{"formula": "TaV₂Os", "sg": "F-43m, #216", "xc": "DFT-r2SCAN", "crystal density [g/cc]": 13.53, "decomposition energy ΔEd (compound minus competing phases) [meV/atom]": 50, "cohesive energy (E_coh) [eV per atom]": 6.71, "N(EF) [per eV per atom]": 0.50}
{"formula": "Cd₂P₂Se₆", "sg": "R-3, #148", "xc": "r2SCAN+rVV10", "crystal density [g/cc]": 5.09, "decomposition energy ΔEd (compound minus competing phases) [meV/atom]": -88, "cohesive energy (E_coh) [eV per atom]": 3.01, "experiment": "density = 5.03 g/cm³ (rhombohedral, experimental density)"}
{"formula": "Cu₂MgGeSe₄", "sg": "Pc, #7", "xc": "r2SCAN+rVV10", "crystal density [g/cc]": 5.01, "decomposition energy ΔEd (compound minus competing phases) [meV/atom]": 32, "cohesive energy (E_coh) [eV per atom]": 3.68}
{"formula": "BiInSe₃", "sg": "R-3m, #166", "xc": "r2SCAN+rVV10", "crystal density [g/cc]": 6.85, "decomposition energy ΔEd (compound minus competing phases) [meV/atom]": 16, "cohesive energy (E_coh) [eV per atom]": 3.20}
{"formula": "half-Heusler HfIrSb", "sg": "F-43m, #216", "xc": "r2SCAN+rVV10", "crystal density [g/cc]": 13.21, "decomposition energy ΔEd (compound minus competing phases) [meV/atom]": -273, "cohesive energy (E_coh) [eV per atom]": 6.72}
{"formula": "Co₂AsS₃", "sg": "P2₁, #4", "xc": "DFT-PBEsol", "crystal density [g/cc]": 5.96, "N(EF) [per eV per atom]": 0.68}
{"formula": "Li3PS4", "sg": "I-42m", "xc": "DFT-r2SCAN", "crystal density [g/cc]": 1.91, "decomposition energy ΔEd (compound minus competing phases) [meV/atom]": 10, "cohesive energy (E_coh) [eV per atom]": 3.56}
{"formula": "MgZnSi₂O₆", "sg": "P2₁/c, #14", "xc": "DFT-r2SCAN", "crystal density [g/cc]": 3.82, "cohesive energy (E_coh) [eV per atom]": 5.71}
{"formula": "Ga4P4Se3S13", "sg": "P1", "xc": "r2SCAN+rVV10", "crystal density [g/cc]": 3.07, "cohesive energy (E_coh) [eV per atom]": 3.58}
{"formula": "L21 Au₂ZrIn", "xc": "DFT-r2SCAN", "crystal density [g/cc]": 12.85, "N(EF) [per eV per atom]": 0.342}
{"formula": "Ga2S3", "sg": "Imm2", "xc": "DFT-r2SCAN", "crystal density [g/cc]": 3.57, "experiment": "Ga2S3 (α): density = 3.65 g/cm³"}
{"formula": "SrAl2Si2", "sg": "P-3m1", "xc": "DFT-r2SCAN", "crystal density [g/cc]": 2.90, "decomposition energy ΔEd (compound minus competing phases) [meV/atom]": -62, "cohesive energy (E_coh) [eV per atom]": 4.02, "N(EF) [per eV per atom]": 0.08}
{"formula": "MgAgAs-type LuPtSb", "xc": "DFT-r2SCAN", "crystal density [g/cc]": 11.93, "decomposition energy ΔEd (compound minus competing phases) [meV/atom]": -215, "cohesive energy (E_coh) [eV per atom]": 5.50}
{"formula": "V₃Te₄", "sg": "C2/m, #12", "xc": "r2SCAN+rVV10", "crystal density [g/cc]": 6.59, "decomposition energy ΔEd (compound minus competing phases) [meV/atom]": 0, "cohesive energy (E_coh) [eV per atom]": 4.14, "N(EF) [per eV per atom]": 0.18}
{"formula": "FeSbF₆", "sg": "R-3, #148", "xc": "r2SCAN+U", "crystal density [g/cc]": 4.04, "decomposition energy ΔEd (compound minus competing phases) [meV/atom]": 97}
{"formula": "AcPtSi₃", "sg": "I4mm, #107", "xc": "DFT-PBEsol", "crystal density [g/cc]": 8.96, "N(EF) [per eV per atom]": 0.27}